First-principles data

CaCo2B2N (space group I4/mmm), (100) surface, 6.9 Å film | r2SCAN meta-GGA | γ$_{surf}$ 2.06 J m⁻²
orthorhombic Cd3 S1 Se1 Te1 (space group No. 44), (100) surface, 6.5 Å thick | GGA-PBEsol | γ$_{surf}$ 0.35 J m⁻²
CaSnO3 (space group R-3), (11-20) surface, 11.0 Å film | rigid-ion Morse (force field) | γ$_{surf}$ 1.68 J m⁻²
lead tin selenide (Pb$_5$Sn$_2$Se$_7$) (space group C2/m), (010) face, 13.4 Å thick layer | MS0 (remark: doubtful: it includes the strain energy of another functional's geometry) | γ$_{surf}$ 0.26 J m⁻²
intermetallic La$_4$YIn$_5$(101) slab (space group P4/mmm), 11.2 Å thick layer | vdW-DF3-opt1 (remark: doubtful: it includes the strain energy of another functional's geometry) | γ$_{surf}$ 1.21 J m⁻²
nickel silver silicide (Ni$_2$AgSi) (space group P4/mmm), (110) face, 7.7 Å thick layer | HSE06 hybrid DFT (remark: doubtful: it includes the strain energy of another functional's geometry) | γ$_{surf}$ 1.30 J m⁻²
orthorhombic palladium monosilicide(110) slab, 7.3 Å thick layer | r²SCAN+SOC (remark: doubtful: it includes the strain energy of another functional's geometry) | γ$_{surf}$ 1.41 J m⁻²
strontium manganese tin oxide (Sr$_2$Mn$_2$SnO$_8$) (space group C2/m), (110) face, 10.4 Å thick layer | GGA-PBEsol | γ$_{surf}$ 0.80 J m⁻²
intermetallic CuAl$_4$(10$\bar{1}$1) slab (space group R$\bar{3}$m), 4.9 Å thick layer | HSE06 hybrid DFT (remark: doubtful: it includes the strain energy of another functional's geometry) | γ$_{surf}$ 0.94 J m⁻²
intermetallic Mg$_5$Rh$_4$Pd(110) slab (space group P4/mmm), 8.8 Å thick layer | r2SCAN meta-GGA | γ$_{surf}$ 1.62 J m⁻²
tetragonal zircon BVO(100) slab (space group I4$_1$/amd), 11.0 Å thick layer | rev-vdW-DF2 (remark: doubtful: it includes the strain energy of another functional's geometry) | γ$_{surf}$ 0.49 J m⁻²
intermetallic Hf$_6$CuZn$_5$(001) slab (space group Immm), 13.8 Å thick layer | SevenNet-0 (machine-learned potential) | γ$_{surf}$ 1.58 J m⁻²
hafnium tantalum germanide (HfTa$_2$Ge$_2$) (space group P4/mbm), (101) face, 12.5 Å thick layer | MACE-MPA-0 (machine-learned potential) | γ$_{surf}$ 1.97 J m⁻²
CaZn2GaAl (space group Imm2), (100) surface, 8.1 Å film | r2SCAN meta-GGA | γ$_{surf}$ 1.12 J m⁻²
strontium magnesium germanide (SrMgGe) (space group Pnma), (001) face, 12.7 Å thick layer | r²SCAN+D3(BJ) | γ$_{surf}$ 0.92 J m⁻²
intermetallic Co$_3$Ga$_2$Al(110) slab (space group P4/mmm), 4.0 Å thick layer | HSE06 hybrid DFT (remark: doubtful: it includes the strain energy of another functional's geometry) | γ$_{surf}$ 0.86 J m⁻²
HfS (space group I41md), (110) surface, 13.1 Å film | r2SCAN meta-GGA | γ$_{surf}$ 1.71 J m⁻²
intermetallic Au$_8$AgIn$_2$(001) slab (space group Immm), 11.8 Å thick layer | GGA-PBEsol | γ$_{surf}$ 1.04 J m⁻²
CaZnIn (space group P-62m), (10-10) surface, 12.6 Å film | r2SCAN meta-GGA | γ$_{surf}$ 0.78 J m⁻²
intermetallic TbPdIn(10$\bar{1}$0) slab (space group P$\bar{6}$2m), 6.6 Å thick layer | GGA-PBEsol | γ$_{surf}$ 1.36 J m⁻²
intermetallic WPd$_5$Cu$_4$(110) slab (space group P4/mmm), 7.9 Å thick layer | SOGGA (remark: doubtful: it includes the strain energy of another functional's geometry) | γ$_{surf}$ 2.18 J m⁻²
rubidium silver niobium sulfide (Rb$_2$AgNbS$_4$) (space group Fddd), (010) face, 16.9 Å thick layer | r²SCAN+D3(BJ)-ATM | γ$_{surf}$ 0.33 J m⁻²
Al$_5$NAs$_4$(010) slab (space group Cm), 7.7 Å thick layer | vdW-DF3-opt2 (remark: doubtful: it includes the strain energy of another functional's geometry) | γ$_{surf}$ 0.76 J m⁻²
ordered Ga$_{0.4}$Al$_{0.6}$As$_{0.2}$Sb$_{0.8}$(010) slab (space group Cm), 6.4 Å thick layer | sX-LDA (remark: doubtful: it includes the strain energy of another functional's geometry) | γ$_{surf}$ 0.75 J m⁻²